Computed values

HSE06+D3 predicts that As2S3 (space group P-1, triclinic) (+0.5% uniaxial strain along [010]) has a calculated band gap of 2.82 eV. In experiments on unstrained As2S3 (amorphous), the optical gap is 2.32 eV (Tauc plot).
GAM gives LiInGeSe4 (space group I-4, tetragonal) a volume of 28.6 Å³ per atom.
MACE-MPA-0 (machine-learned potential) gives MoCo4Al5 (space group P4/mmm, tetragonal) a volume of 12.3 Å³ per atom.
PBEsol predicts that In3Sb2As (space group I4/mmm, tetragonal) (+1.6% uniaxial strain along [110]) has a volume of 26.0 Å³ per atom.
EAM (force field) gives MgPt8 (space group I4/mmm, tetragonal) a bulk modulus of 240 GPa.
HSE06+D3(BJ) predicts that C14H12N2O4 (space group P-1, triclinic) has a calculated smallest direct gap of 4.039 eV.
PET-MAD-S 1.6 (machine-learned potential) gives Ga7N3As3Sb (space group Imm2, orthorhombic) (+2% uniaxial strain along [100]) an energy relative to the unstrained cell of 2.453 meV/atom and a uniaxial stress, positive in tension of 2.244 GPa.
r2SCAN predicts that Ba4GaTaO8 (space group Cmmm) (remark: doubtful) has a hole mass (harmonic mean over directions) of 1.442 m_e.